crystal	system	method	remark	substitution energy (Zn taken from solid Zn, Ti returned to solid Ti) [eV]	segregation energy (from the like site 3.8 Å deep, negative if this site is favored) [eV]
Si/Ti-terminated Ti5Si3(0001) with one Ti atom 1.1 Å below the surface replaced by Zn	structural relaxation displaces zinc from the site	BEEF-vdW on rescaled rev-vdW-DF2 geometries	the same calculation in rev-vdW-DF2 missed its lab check on pure metals	1.74	0.12